Calculated properties

A neutral S interstitial (S_i) in trigonal Cu2GeS4Sr (space group P3_221) (24-atom cell, μ_i = μ_i(pure element)) was studied in r²SCAN, where its E_form equals 1.0 eV.
Within HSE06, a neutral vacant Al site (Va_Al) (next to 3 P and 1 Sb) in trigonal Al2Ga4P3Sb3 (space group P3m1) (36-atom cell, μ_i = μ_i(pure element)) (remark: doubtful: it includes the strain energy of another functional's geometry) is found to have an E_form of 3.7 eV.